MgNiP in P4/nmm, no. 129, Al substituting for Mg (Al(Mg)), 1 out of 16 | SG4 | density of states within about 0.4 eV of the Fermi level 0.507 states/eV per atom
BaSe₃ in Pc, no. 7, neutral Se vacancy (V(Se)) (site 2 of 3), 32-atom supercell, Se-rich conditions | PET-OMat-S (machine-learned potential) | formation energy 0.50 eV